Within PBEsol, the magnesium lutetium oxide MgLu2O4 [I4/mmm, No. 139] (at 3 GPa) is found to have a calculated band gap of 3.38 eV. Within HSE06@PBE, ZrS2 [P42/nmc] is found to have a calculated band gap of 1.91 eV. Measurements on ZrS2 (P-3m1) find a band gap of 1.82 eV. Within HSE06@PBE, gamma-Si3N4 [Fd-3m] (+5.4% shear strain between [001] and [110]) is found to have a calculated band gap of 3.95 eV. In the lab, unstrained Si3N4 (c (cubic), Fd-3m) shows a band gap of 4.8 eV. Within HSE06, marcasite-type OsP2 [Pnnm] is found to have a calculated band gap of 1.51 eV. In experiments on OsP2 (Pnnm), the band gap is 1.2 eV (C18). Within LAK, the W-Rh-Pt compound W6RhPt [P4/mmm, No. 123] is found to have a calculated band gap of 0.00 eV. titanium orthosilicate [P-3m1, No. 164] was studied in RPBE, where its calculated band gap equals 3.16 eV. Within SCAN, copper aluminum oxide [P3m1, No. 156] is found to have a calculated band gap of 0.00 eV. lutetium niobate [P21, No. 4] was studied in r2SCAN, where its calculated band gap equals 3.15 eV. Within revPBE+D3, sodium indate [R-3m, No. 166] (+2.4% (0001) biaxial strain, out-of-plane dimension fixed) is found to have a calculated band gap of 1.79 eV. Measurements on unstrained NaInO2 (R-3m) find a band gap of 3.9 eV (powder). Within HSE06@PBE, soda niter (sodium nitrate) (biaxial ε∥ = +1.5%, (0001) plane) is found to have a calculated band gap of 5.21 eV. Within PBEsol, Si5C4Ge [Cm, No. 8] (biaxial ε∥ = +2.4%, (001) plane) is found to have a calculated band gap of 0.00 eV. the barium aluminum tin oxide BaAl2SnO6 [P4/mmm, No. 123] was studied in PW91, where its calculated band gap equals 0.00 eV. Within RPBE, the tantalum niobium vanadium nitride TaNbVN3 [P3m1, No. 156] is found to have a calculated band gap of 0.00 eV. Sc5Ga2N7 [C2/m] was studied in r2SCAN, where its calculated band gap equals 0.87 eV. Within WC, Al2PAs [P-4m2, No. 115] ([100], [001] shear strain component = +4.5%) is found to have a calculated band gap of 0.90 eV. zirconium diselenide [P-3m1, No. 164] was studied in HSE06 (remark: doubtful: the step to a band edge, which was taken from another method's bands, may not hold here), where its calculated band gap equals 0.63 eV. Experimentally, it has a band gap of 1.1 eV (1T). HfTiO4 [I-4m2] (+2% uniaxial strain along [001]) was studied in HSE06, where its calculated band gap equals 3.82 eV. As measured, HfTiO4 (orthorhombic, Pbcn) has an optical gap of 3.42 eV (film, annealed, indirect allowed transition, XPS Hf:Ti 0.38:0.62, optical absorption). cementite-type nickel carbide (uniaxial strain ∥ [001]: +3.6%) was studied in LDA, where its calculated band gap equals 0.00 eV. Within HSE06@PBE, tetragonal beryllium sulfate (at 6 GPa) is found to have a calculated band gap of 9.34 eV. Within PBE+D3(BJ), GaB3N2Sb2 [Cm] is found to have a calculated band gap of 0.00 eV. the tin lead germanide SnPbGe2 [P-4m2, No. 115] was studied in r²SCAN+SOC, where its calculated band gap equals 0.00 eV. Within PBE, the chromium tantalum sulfide CrTaS4 [P-6m2, No. 187] is found to have a calculated band gap of 0.00 eV. NbTi2CN2 [Imm2, No. 44] (fixed Ti2HfCN2 cell) was studied in PBE, where its calculated band gap equals 0.00 eV. Within PBEsol, Sc2CS [P3m1, No. 156] (biaxial ε∥ = -1.5%, (0001) plane) is found to have a calculated band gap of 1.16 eV.